Tl4PbTe3 (I4/mcm), Sb_Te defect (10-fold site), x_Sb = 16.7%
functional: PBEsol+SOC
remark: doubtful
total spin magnetic moment of the cell: 0.103 μB
largest atomic spin magnetic moment: 0.013 μB

beta-magnesium molybdate (C2/m), Ge_O defect (site 2 of 5), substituted fraction x = 1/32
functional: PBEsol
total spin magnetic moment of the cell: 2 μB

scheelite-type strontium molybdate(VI), Ru_Sr defect, substituted fraction x = 1/4
functional: optB88-vdW
total spin magnetic moment of the cell: 4 μB
largest atomic spin magnetic moment: 3.218 μB

stannite-type Cu2HgSnTe4, Zr_Hg defect, substituted fraction x = 1/4
functional: MS-PBEl
remark: doubtful
total spin magnetic moment of the cell: 0.445 μB
largest atomic spin magnetic moment: 0.229 μB

orthorhombic barium silicide (Pnma), W_Si defect (site 2 of 3), substituted fraction x = 1/16
functional: PBEsol
total spin magnetic moment of the cell: 0.092 μB
largest atomic spin magnetic moment: 0.065 μB

CaPbHf2O6 (Imm2), Ag_Ca defect, substituted fraction x = 1/4
functional: r2SCAN
remark: doubtful: the run may have ended in a false, metastable or unconverged electronic or spin state
total spin magnetic moment of the cell: 0.209 μB
largest atomic spin magnetic moment: 0.024 μB

CuMnRhSe4 (Imma), As substituting for Se (next to 1 Cu, 2 Mn and 1 Rh), 1 in 16
functional: HSEsol
remark: not the ground state
total spin magnetic moment of the cell: 11.67 μB
largest atomic spin magnetic moment: 3.857 μB

SrCuTeF (P4/nmm), Sb_Te defect, substituted fraction x = 1/8
functional: HSE06
remark: doubtful
total spin magnetic moment of the cell: 1 μB

TaMnB4 (P6/mmm), neutral V_B defect, calculated in a cell of 48 atoms
functional: TM
remark: doubtful
total spin magnetic moment of the cell: 0.400 μB

NaSr2TlCl6 (R3), Zn_Tl defect, substituted fraction x = 1/4
functional: SCAN+rVV10
total spin magnetic moment of the cell: 0.998 μB
largest atomic spin magnetic moment: 0.394 μB

GeSiN2O (Cc), Ga_Si defect, x_Ga = 16.7%
functional: PBEsol
total spin magnetic moment of the cell: 1 μB
largest atomic spin magnetic moment: 0.118 μB

Cs4SSe (R-3m), P_S defect, substituted fraction x = 1/4
functional: PBEsol
total spin magnetic moment of the cell: 1 μB
largest atomic spin magnetic moment: 0.266 μB

anatase TiO2 (I41/amd), Bi substituting for Ti, 1 in 10
functional: r2SCAN+D3(BJ)-ATM
total spin magnetic moment of the cell: 1 μB
largest atomic spin magnetic moment: 0.148 μB

ZnTe (F-43m), V substituting for Zn, 1 in 16
functional: r2SCAN
total spin magnetic moment of the cell: 3 μB
largest atomic spin magnetic moment: 2.669 μB

α-Ga2O3 (R-3c), Fe substituting for Ga, 1 in 16
functional: PBEsol
total spin magnetic moment of the cell: 5 μB
largest atomic spin magnetic moment: 3.849 μB

Ba2OsHO6 (Cm), Rb substituting for Ba, 1 in 10
functional: WC
remark: not the ground state; doubtful: the moment doesn't fit the electron count, so bands are partly filled on this k-mesh
total spin magnetic moment of the cell: 3.85 μB
largest atomic spin magnetic moment: 0.492 μB

CsBC4N4 (I41/a), neutral V_Cs defect, calculated in a cell of 40 atoms
functional: r2SCAN+D4
total spin magnetic moment of the cell: 0.997 μB
largest atomic spin magnetic moment: 0.030 μB

CsIO3 (R3m), Si substituting for I, under -1.6% of biaxial strain in the (0001) plane, 14.3% Si
functional: PBEsol+D3
remark: doubtful
total spin magnetic moment of the cell: 0.410 μB
largest atomic spin magnetic moment: 0.060 μB

Cs2TaOCl5 (I4mm), neutral Cs vacancy, 36-atom cell
functional: PBEsol
total spin magnetic moment of the cell: 0.923 μB
largest atomic spin magnetic moment: 0.167 μB

Mn2O3 (Ia-3), neutral Mn vacancy (site 1 of 2), 40-atom cell
functional: PBEsol
total spin magnetic moment of the cell: 57 μB
largest atomic spin magnetic moment: 3.325 μB

In7NiSe8 (Cm), dopants far apart
functional: optPBE-vdW
remark: doubtful: the moment doesn't fit the electron count, so bands are partly filled on this k-mesh
total spin magnetic moment of the cell: 2.113 μB
largest atomic spin magnetic moment: 0.627 μB

Mg3BN3 (P63/mmc), Se substituting for B, 12.5% Se
functional: PBEsol
total spin magnetic moment of the cell: 1 μB
largest atomic spin magnetic moment: 0.171 μB

LuGaB2O5N (P1), middle dopant pair
functional: PBEsol
total spin magnetic moment of the cell: 2 μB
largest atomic spin magnetic moment: 0.472 μB
pair binding energy (negative = bound): 0.021 eV

WIr2Co (Amm2), Mn_Ir defect (site 3 of 3), substituted fraction x = 1/16
functional: PBEsol
remark: doubtful
total spin magnetic moment of the cell: 2.515 μB

Ba2CN2BrI (Cm), O_N defect (site 1 of 2), substituted fraction x = 1/8
functional: PBEsol+D3(BJ)
remark: doubtful: the moment doesn't fit the electron count, so bands are partly filled on this k-mesh
total spin magnetic moment of the cell: 0.780 μB
largest atomic spin magnetic moment: 0.026 μB

Ga7P2As2Sb3 (Cm), neutral Ga vacancy (site 6 of 7), 42-atom cell
functional: r2SCAN+D4
remark: doubtful
total spin magnetic moment of the cell: 0.333 μB
largest atomic spin magnetic moment: 0.061 μB

dimagnesium silicate (Fd-3m), Cd_Si defect, x_Cd = 25%
functional: OFR2
total spin magnetic moment of the cell: 1.999 μB
largest atomic spin magnetic moment: 0.370 μB

Rb2TeSe2 (Cc), neutral V_Rb defect (7-fold site), calculated in a cell of 30 atoms
functional: HSE06
remark: doubtful
total spin magnetic moment of the cell: 1 μB

SnCr2Te4 (I41/amd), neutral Te_Cr defect, calculated in a cell of 28 atoms
functional: PBEsol
remark: doubtful: the moment doesn't fit the electron count, so bands are partly filled on this k-mesh
total spin magnetic moment of the cell: 21.11 μB
largest atomic spin magnetic moment: 3.211 μB

alpha-quartz silicon(IV) oxide (P3221), Na_Si defect, x_Na = 16.7%
functional: PBEsol+D3(BJ)
remark: doubtful: the cell's symmetry or starting geometry may have kept it from a lower structure
total spin magnetic moment of the cell: 3 μB
largest atomic spin magnetic moment: 0.556 μB

ZnN6 (P1), neutral Ag_i defect, calculated in a cell of 28 atoms
functional: PBEsol
remark: doubtful: it relaxed to a cell whose proportions differ from the given one's by over 8%
total spin magnetic moment of the cell: 1 μB
largest atomic spin magnetic moment: 0.098 μB

chalcopyrite copper thiogallate (I-42d), Fe_Ga defect, substituted fraction x = 1/8
functional: PBEsol
remark: doubtful: the moment doesn't fit the electron count, so bands are partly filled on this k-mesh
total spin magnetic moment of the cell: 4.769 μB
largest atomic spin magnetic moment: 3.244 μB